compound, symmetry, case, method, result
hexagonal HgGa₂Se₂, "P6̄m2, no. 187", -, r2SCAN+rVV10, bulk modulus B0 27 GPa
triclinic Mg₂Ti₃O₈, "P1̄, no. 2", -, PBE0, static k value 22.0
triclinic Sn₂GeRuS₄, "P1, no. 1", temperature: 300, "Boltzmann equation in PET-MAD, on a structure that the potential relaxed and DFT didn't", "orientationally averaged κph at T = 300 K from the BTE with MLIP force constants 8.83 W m⁻¹ K⁻¹; lattice thermal conductivity (LTC) along the highest-LTC direction, MLFF-based BTE, 300 K 9.80 W m⁻¹ K⁻¹; lowest principal lattice thermal conductivity (LTC) at 300 K from a phonon BTE calculation with a machine learning potential (MLP) 7.55 W m⁻¹ K⁻¹; κL,max/κL,min at 300 K (MLIP, BTE) 1.30; MLIP-BTE average κ_lat at 300 K with no isotope scattering 9.13 W m⁻¹ K⁻¹; phonon ⟨Γ/ω⟩ at 300 K (MLIP, BTE) 0.70 %"
rhombohedral ZnAl₁₀O₁₆, "R3m, no. 160", -, r2SCAN meta-GGA, total magnetic moment per atom 0.00 μB per atom
cubic ZnRh₂Se₄, "Fd3̄m, no. 227", -, HSE06 hybrid DFT, calculated smallest direct gap 1.50 eV
trigonal SrPb₂, "P3̄m1, no. 164", -, optB86b-vdW, total magnetic moment per atom 0.00 μB per atom
monoclinic SrLaGaSnO₆, "P2₁, no. 4", -, r2SCAN meta-GGA, volumetric mass density 6.76 g/cm^3; signed distance to the hull of all other phases (positive above) 20 meV/atom; cohesive energy 5.59 eV/atom
Be3WN4, Pmn21, temperature: 300, r2SCAN meta-GGA, "lattice thermal conductivity along the c axis at 300 K (BTE, r2SCAN) 30.44 W m⁻¹ K⁻¹"
orthorhombic NaMgBSe₃, "Pnma, no. 62", -, HSEsol, calculated bandgap 2.87 eV
tetragonal Sc₂WO₆, "P4₂/mnm, no. 136", (100) surface plane, r2SCAN meta-GGA, surface energy σ 1.14 J/m^2
tetragonal LiCaO, "P4₂/mmc, no. 131", -, r2SCAN meta-GGA, transparency bandwidth above the lowest plasmon energy 0.38 eV; width of the hyperbolic energy window 0.26 eV; CIELAB chroma 19; CIE L* 48; a* value 5; b* 18
CaFeN, P4/mmm, temperature: 300, r2SCAN meta-GGA, "4ph scattering rate Γ_4ph normalised by the total rate for heat-carrying modes at 300 K (BTE with r2SCAN force constants) 6.5 %; phonon mean free path at which the normalized cumulative κL reaches 0.5 (BTE with r2SCAN, T = 300 K) 50.7 nm"
cubic HfOS, "P2₁3, no. 198", -, r2SCAN+rVV10, volumetric mass density 8.28 g/cm^3; signed distance to the hull of all other phases (positive above) -19 meV/atom; cohesive energy 7.06 eV/atom
tetragonal ThMgAsN, "P4/nmm, no. 129", -, r2SCAN meta-GGA, bulk modulus B0 77 GPa
rhombohedral SnF₃, "R3̄c, no. 167", -, r2SCAN+rVV10, volumetric mass density 3.86 g/cm^3; signed distance to the hull of all other phases (positive above) 193 meV/atom; cohesive energy 3.98 eV/atom; density of states at the Fermi level 0.17 per eV per atom
LaMg3Sb5Se6S6, Cm, -, r2SCAN meta-GGA, total magnetic moment per atom 0.00 μB per atom